the reaction SiClI3* → SiI3* + Cl* on Si-terminated ZrSi2(021) (axes c < a < b) was studied in r2SCAN+rVV10//rev-vdW-DF2 (remark: not checked against measurements), where its reaction energy with each species adsorbed separately equals -1.88 eV.